At the DD-PBE0 level, the nitrogen-on-oxygen substitutional defect in InGaZnO4 (amorphous, low density, 5.53 g/cm³) (on O site, pre-defect bond distances to Ga/Zn/Zn = 1.85/1.87/1.97 Å) (remark: a learned potential made the glass; not checked against measurements, and a related check on crystals missed; one site in one model) shows a (+1/-1) defect level below the bottom of the conduction band of 0.90 eV and a (+1/-1) defect level above the top of the valence band of 2.82 eV.